| Compound | Space group | System | Functional | Remark | Result |
|---|---|---|---|---|---|
| Pt4Ni2Ge2Si | Amm2 | - | DFT (PBEsol) | - | near-Fermi-level density of states (DOS, window half-width ≈ 0.2 eV) 0.240 states/eV per atom |
| BaPd2SbBi | Pmm2 | -1.2% biaxial strain parallel to (001) | DFT (PBE) | - | near-Fermi-level density of states (DOS, window half-width ≈ 0.2 eV) 0.558 states/eV per atom; strain-induced change in total energy 1.725 meV atom⁻¹; average in-plane stress (tensile positive) -0.972 GPa |
| BSb | - | two-dimensional structure | DFT-LDA | doubtful | near-Fermi-level density of states (DOS, window half-width ≈ 0.2 eV) 0.425 states/eV per atom |
| HfCo2Si2 | I4/mmm | - | DFT (PBEsol) | - | near-Fermi-level density of states (DOS, window half-width ≈ 0.2 eV) 0.505 states/eV per atom; direction-averaged Drude plasma frequency 4.459 eV; basal-plane Drude plasma energy ħω_p 3.714 eV; ħω_p,c 5.662 eV; ρ_0λ averaged over transport directions 12.22 10⁻¹⁶ Ω m²; basal-plane resistivity scaling figure of merit (ρ_0λ) 16.27 10⁻¹⁶ Ω m² |
| AuAg3 | Cmmm | +3% uniaxial strain along [001], other dimensions held | rSCAN | - | near-Fermi-level density of states (DOS, window half-width ≈ 0.2 eV) 0.271 states/eV per atom |
| Na2Au2PbGe | Cm | +4.5% biaxial strain parallel to (001) | PBE+D3(BJ) | - | near-Fermi-level density of states (DOS, window half-width ≈ 0.2 eV) 0.281 states/eV per atom |
| WNbS3Te | P3m1 | - | DFT-LDA | - | near-Fermi-level density of states (DOS, window half-width ≈ 0.2 eV) 0.859 states/eV per atom |
| Re2AlB2 | Cmmm | - | DFT-LDA | - | near-Fermi-level density of states (DOS, window half-width ≈ 0.2 eV) 0.311 states/eV per atom |